r2SCAN+rVV10 shifted to the HSE06 gap predicts that triclinic C11H15NO7S2V (P-1) has a photon energy hν at the 1 per micron onset of direct absorption of 3.64 eV, a computed optical absorption onset relative to E_g of 0.05 eV, a photon energy hν at the 10 per micron onset of direct absorption of 3.99 eV, a linear absorption coefficient (direct transitions, 589 nm) of 0.00 per μm and an ideal solar cell efficiency for a 0.5 μm thick absorber with direct absorption only of 0.5 %. r2SCAN shifted to the HSE06 gap gives trigonal Li2HfN2 (P-3m1) a photon energy hν at the 1 per micron onset of direct absorption of 3.86 eV, a computed optical absorption onset relative to E_g of 0.93 eV, a photon energy hν at the 10 per micron onset of direct absorption of 3.94 eV, a linear absorption coefficient (direct transitions, 589 nm) of 0.00 per μm and an ideal solar cell efficiency for a 0.5 μm thick absorber with direct absorption only of 0.1 %. r2SCAN+rVV10 shifted to the HSE06 gap gives monoclinic HAsTeO5 (P2_1/c) a photon energy hν at the 1 per micron onset of direct absorption of 5.01 eV, a computed optical absorption onset relative to E_g of 0.08 eV, a photon energy hν at the 10 per micron onset of direct absorption of 5.28 eV, a linear absorption coefficient (direct transitions, 589 nm) of 0.00 per μm and an ideal solar cell efficiency for a 0.5 μm thick absorber with direct absorption only of 0.0 %. r2SCAN+U shifted to the HSE06 gap gives Li2FeSiO4 (Pmn21) a photon energy hν at the 1 per micron onset of direct absorption of 3.95 eV, a computed optical absorption onset relative to E_g of 0.23 eV, a photon energy hν at the 10 per micron onset of direct absorption of 6.42 eV, a linear absorption coefficient (direct transitions, 589 nm) of 0.00 per μm and an ideal solar cell efficiency for a 0.5 μm thick absorber with direct absorption only of 0.1 %. r2SCAN shifted to the HSE06 gap gives Ba(BrO3)2·H2O (C2/c) a photon energy hν at the 1 per micron onset of direct absorption of 6.10 eV, a computed optical absorption onset relative to E_g of 0.08 eV, a photon energy hν at the 10 per micron onset of direct absorption of 6.26 eV, a linear absorption coefficient (direct transitions, 589 nm) of 0.00 per μm and an ideal solar cell efficiency for a 0.5 μm thick absorber with direct absorption only of 0.0 %. r2SCAN+rVV10 shifted to the HSE06 gap gives triclinic C9H12N2O7S (P-1) a photon energy hν at the 1 per micron onset of direct absorption of 4.30 eV, a computed optical absorption onset relative to E_g of 0.25 eV, a photon energy hν at the 10 per micron onset of direct absorption of 4.34 eV, a linear absorption coefficient (direct transitions, 589 nm) of 0.00 per μm and an ideal solar cell efficiency for a 0.5 μm thick absorber with direct absorption only of 0.0 %. r2SCAN shifted to the HSE06 gap gives rhombohedral AlTc3O12 (R3c) a photon energy hν at the 1 per micron onset of direct absorption of 4.71 eV, a computed optical absorption onset relative to E_g of 0.03 eV, a photon energy hν at the 10 per micron onset of direct absorption of 4.78 eV, a linear absorption coefficient (direct transitions, 589 nm) of 0.00 per μm and an ideal solar cell efficiency for a 0.5 μm thick absorber with direct absorption only of 0.0 %. r2SCAN+rVV10 shifted to the HSE06 gap predicts that monoclinic Mg(BF4)2 (C2/m) has a photon energy hν at the 1 per micron onset of direct absorption of 11.03 eV, a computed optical absorption onset relative to E_g of 0.21 eV, a photon energy hν at the 10 per micron onset of direct absorption of 12.15 eV, a linear absorption coefficient (direct transitions, 589 nm) of 0.00 per μm and an ideal solar cell efficiency for a 0.5 μm thick absorber with direct absorption only of 0.0 %. r2SCAN+rVV10 shifted to the HSE06 gap gives rhombohedral Rb3K5Br8 (R-3m) a photon energy hν at the 1 per micron onset of direct absorption of 5.61 eV, a computed optical absorption onset relative to E_g of 0.01 eV, a photon energy hν at the 10 per micron onset of direct absorption of 6.37 eV, a linear absorption coefficient (direct transitions, 589 nm) of 0.00 per μm and an ideal solar cell efficiency for a 0.5 μm thick absorber with direct absorption only of 0.0 %. r2SCAN+U+rVV10 shifted to the HSE06 gap gives monoclinic Mn2TiO6 (C2/m) a photon energy hν at the 1 per micron onset of direct absorption of 3.73 eV, a computed optical absorption onset relative to E_g of 0.35 eV, a photon energy hν at the 10 per micron onset of direct absorption of 3.74 eV, a linear absorption coefficient (direct transitions, 589 nm) of 0.00 per μm and an ideal solar cell efficiency for a 0.5 μm thick absorber with direct absorption only of 0.4 %. r2SCAN+rVV10 shifted to the HSE06 gap predicts that tetragonal CsRbIn2Cl8 (I-4) has a photon energy hν at the 1 per micron onset of direct absorption of 5.22 eV, a computed optical absorption onset relative to E_g of 0.03 eV, a photon energy hν at the 10 per micron onset of direct absorption of 5.68 eV, a linear absorption coefficient (direct transitions, 589 nm) of 0.00 per μm and an ideal solar cell efficiency for a 0.5 μm thick absorber with direct absorption only of 0.0 %. r2SCAN+rVV10 shifted to the HSE06 gap predicts that orthorhombic CsGaCl4 (Pnma) has a photon energy hν at the 1 per micron onset of direct absorption of 6.25 eV, a computed optical absorption onset relative to E_g of 0.11 eV, a photon energy hν at the 10 per micron onset of direct absorption of 6.62 eV, a linear absorption coefficient (direct transitions, 589 nm) of 0.00 per μm and an ideal solar cell efficiency for a 0.5 μm thick absorber with direct absorption only of 0.0 %. r2SCAN+U+rVV10 shifted to the HSE06 gap gives 1T-VCl2 a photon energy hν at the 1 per micron onset of direct absorption of 4.39 eV, a computed optical absorption onset relative to E_g of 0.06 eV, a photon energy hν at the 10 per micron onset of direct absorption of 5.45 eV, a linear absorption coefficient (direct transitions, 589 nm) of 0.00 per μm and an ideal solar cell efficiency for a 0.5 μm thick absorber with direct absorption only of 0.0 %. r2SCAN shifted to the HSE06 gap gives trigonal FrAsP2O8 (P-3) a photon energy hν at the 1 per micron onset of direct absorption of 5.70 eV, a computed optical absorption onset relative to E_g of 0.28 eV, a photon energy hν at the 10 per micron onset of direct absorption of 5.82 eV, a linear absorption coefficient (direct transitions, 589 nm) of 0.00 per μm and an ideal solar cell efficiency for a 0.5 μm thick absorber with direct absorption only of 0.0 %. r2SCAN shifted to the HSE06 gap predicts that orthorhombic SiO2 (Pna2_1) has a photon energy hν at the 1 per micron onset of direct absorption of 9.16 eV, a computed optical absorption onset relative to E_g of 1.54 eV, a photon energy hν at the 10 per micron onset of direct absorption of 9.56 eV, a linear absorption coefficient (direct transitions, 589 nm) of 0.00 per μm and an ideal solar cell efficiency for a 0.5 μm thick absorber with direct absorption only of 0.0 %. r2SCAN+rVV10 shifted to the HSE06 gap gives monoclinic Cs2NaLi2I5 (C2/m) a photon energy hν at the 1 per micron onset of direct absorption of 5.12 eV, a computed optical absorption onset relative to E_g of 0.13 eV, a photon energy hν at the 10 per micron onset of direct absorption of 5.80 eV, a linear absorption coefficient (direct transitions, 589 nm) of 0.00 per μm and an ideal solar cell efficiency for a 0.5 μm thick absorber with direct absorption only of 0.0 %. r2SCAN+rVV10 shifted to the HSE06 gap gives triclinic C18H24CuN2O16S2 (P-1) a photon energy hν at the 1 per micron onset of direct absorption of 5.39 eV, a computed optical absorption onset relative to E_g of 1.17 eV, a photon energy hν at the 10 per micron onset of direct absorption of 6.06 eV, a linear absorption coefficient (direct transitions, 589 nm) of 0.00 per μm and an ideal solar cell efficiency for a 0.5 μm thick absorber with direct absorption only of 0.0 %. r2SCAN+rVV10 shifted to the HSE06 gap predicts that monoclinic Gd(NO3)3 (P2_1/c) has a photon energy hν at the 1 per micron onset of direct absorption of 5.52 eV, a computed optical absorption onset relative to E_g of 0.18 eV, a photon energy hν at the 10 per micron onset of direct absorption of 6.20 eV, a linear absorption coefficient (direct transitions, 589 nm) of 0.00 per μm and an ideal solar cell efficiency for a 0.5 μm thick absorber with direct absorption only of 0.0 %. r2SCAN shifted to the HSE06 gap predicts that orthorhombic K3Yb(BO3)2 (Pnnm) has a photon energy hν at the 1 per micron onset of direct absorption of 4.23 eV, a computed optical absorption onset relative to E_g of 0.04 eV, a photon energy hν at the 10 per micron onset of direct absorption of 5.48 eV, a linear absorption coefficient (direct transitions, 589 nm) of 0.00 per μm and an ideal solar cell efficiency for a 0.5 μm thick absorber with direct absorption only of 0.0 %. r2SCAN+U shifted to the HSE06 gap predicts that monoclinic MnNbO4 (Pm) has a photon energy hν at the 1 per micron onset of direct absorption of 3.57 eV, a computed optical absorption onset relative to E_g of 0.31 eV, a photon energy hν at the 10 per micron onset of direct absorption of 4.50 eV, a linear absorption coefficient (direct transitions, 589 nm) of 0.00 per μm and an ideal solar cell efficiency for a 0.5 μm thick absorber with direct absorption only of 0.9 %. r2SCAN shifted to the HSE06 gap + SOC gives monoclinic Rb3Na2NpO6 (C2/m) a photon energy hν at the 1 per micron onset of direct absorption of 3.01 eV, a computed optical absorption onset relative to E_g of 0.08 eV, a photon energy hν at the 10 per micron onset of direct absorption of 4.63 eV, a linear absorption coefficient (direct transitions, 589 nm) of 0.00 per μm and an ideal solar cell efficiency for a 0.5 μm thick absorber with direct absorption only of 3.4 %. r2SCAN+U shifted to the HSE06 gap predicts that monoclinic Ba(VO)2(HSeO3)2(SeO3)2 (P2_1/c) has a photon energy hν at the 1 per micron onset of direct absorption of 3.98 eV, a computed optical absorption onset relative to E_g of 0.26 eV, a photon energy hν at the 10 per micron onset of direct absorption of 5.38 eV, a linear absorption coefficient (direct transitions, 589 nm) of 0.00 per μm and an ideal solar cell efficiency for a 0.5 μm thick absorber with direct absorption only of 0.1 %. r2SCAN+U shifted to the HSE06 gap predicts that orthorhombic YFeO3 has a photon energy hν at the 1 per micron onset of direct absorption of 3.74 eV, a computed optical absorption onset relative to E_g of 0.08 eV, a photon energy hν at the 10 per micron onset of direct absorption of 3.95 eV, a linear absorption coefficient (direct transitions, 589 nm) of 0.00 per μm and an ideal solar cell efficiency for a 0.5 μm thick absorber with direct absorption only of 0.5 %. r2SCAN+U+rVV10 shifted to the HSE06 gap gives ZnMn2Cl6 (C2/c) a photon energy hν at the 1 per micron onset of direct absorption of 5.18 eV, a computed optical absorption onset relative to E_g of 0.25 eV, a photon energy hν at the 10 per micron onset of direct absorption of 5.89 eV, a linear absorption coefficient (direct transitions, 589 nm) of 0.00 per μm and an ideal solar cell efficiency for a 0.5 μm thick absorber with direct absorption only of 0.0 %. r2SCAN shifted to the HSE06 gap predicts that triclinic NaSb5O8 (P-1) has a photon energy hν at the 1 per micron onset of direct absorption of 3.73 eV, a computed optical absorption onset relative to E_g of 0.09 eV, a photon energy hν at the 10 per micron onset of direct absorption of 4.12 eV, a linear absorption coefficient (direct transitions, 589 nm) of 0.00 per μm and an ideal solar cell efficiency for a 0.5 μm thick absorber with direct absorption only of 0.4 %. r2SCAN shifted to the HSE06 gap + SOC gives rhombohedral ScI3 (R-3) a photon energy hν at the 1 per micron onset of direct absorption of 2.99 eV, a computed optical absorption onset relative to E_g of 0.30 eV, a photon energy hν at the 10 per micron onset of direct absorption of 3.09 eV, a linear absorption coefficient (direct transitions, 589 nm) of 0.00 per μm and an ideal solar cell efficiency for a 0.5 μm thick absorber with direct absorption only of 4.1 %. r2SCAN shifted to the HSE06 gap gives trigonal KLiNpF6 (P-31c) a photon energy hν at the 1 per micron onset of direct absorption of 4.38 eV, a computed optical absorption onset relative to E_g of 0.17 eV, a photon energy hν at the 10 per micron onset of direct absorption of 7.97 eV, a linear absorption coefficient (direct transitions, 589 nm) of 0.00 per μm and an ideal solar cell efficiency for a 0.5 μm thick absorber with direct absorption only of 0.0 %. r2SCAN shifted to the HSE06 gap gives monoclinic AcAsO3 (P2_1/m) a photon energy hν at the 1 per micron onset of direct absorption of 4.36 eV, a computed optical absorption onset relative to E_g of 0.12 eV, a photon energy hν at the 10 per micron onset of direct absorption of 5.04 eV, a linear absorption coefficient (direct transitions, 589 nm) of 0.00 per μm and an ideal solar cell efficiency for a 0.5 μm thick absorber with direct absorption only of 0.0 %. r2SCAN+U shifted to the HSE06 gap gives MgFeSi4O10 (P4/ncc) a photon energy hν at the 1 per micron onset of direct absorption of 5.52 eV, a computed optical absorption onset relative to E_g of 1.09 eV, a photon energy hν at the 10 per micron onset of direct absorption of 6.32 eV, a linear absorption coefficient (direct transitions, 589 nm) of 0.00 per μm and an ideal solar cell efficiency for a 0.5 μm thick absorber with direct absorption only of 0.0 %. r2SCAN+U shifted to the HSE06 gap predicts that rhombohedral SrFeSn(PO4)3 (R-3) has a photon energy hν at the 1 per micron onset of direct absorption of 4.32 eV, a computed optical absorption onset relative to E_g of 0.02 eV, a photon energy hν at the 10 per micron onset of direct absorption of 4.57 eV, a linear absorption coefficient (direct transitions, 589 nm) of 0.00 per μm and an ideal solar cell efficiency for a 0.5 μm thick absorber with direct absorption only of 0.0 %. r2SCAN+rVV10 shifted to the HSE06 gap gives triclinic Rb2LiNbS4 (P-1) a photon energy hν at the 1 per micron onset of direct absorption of 3.40 eV, a computed optical absorption onset relative to E_g of 0.15 eV, a photon energy hν at the 10 per micron onset of direct absorption of 3.51 eV, a linear absorption coefficient (direct transitions, 589 nm) of 0.00 per μm and an ideal solar cell efficiency for a 0.5 μm thick absorber with direct absorption only of 1.7 %. r2SCAN+U shifted to the HSE06 gap gives rhombohedral CaFe3(CO3)4 (R3) a photon energy hν at the 1 per micron onset of direct absorption of 3.85 eV, a computed optical absorption onset relative to E_g of 0.05 eV, a photon energy hν at the 10 per micron onset of direct absorption of 6.17 eV, a linear absorption coefficient (direct transitions, 589 nm) of 0.00 per μm and an ideal solar cell efficiency for a 0.5 μm thick absorber with direct absorption only of 0.2 %.